Computed values

As measured, Mo2S3 (P21/m) has a formation enthalpy of -98 kcal/mol (298 K).
Q: What does SevenNet-l3i5 (machine-learned potential) give for monoclinic molybdenum sesquisulfide (Mo2S3) [P21/m, No. 11]?
A: The formation energy is -0.7 eV per atom.

Q: What does r2SCAN give for monoclinic Mg2CdZnO4 [Cm, No. 8]?
A: The formation energy is -2.1 eV per atom.

Task: estimate the r2SCAN+SOC result for orthorhombic HfTi2Cu3Ga3 [Amm2, No. 38].
Answer: formation energy -0.4 eV per atom

Task: estimate the PBEsol result for hexagonal TaNb4V2N7 [P-6m2, No. 187].
Answer: formation energy -1.3 eV per atom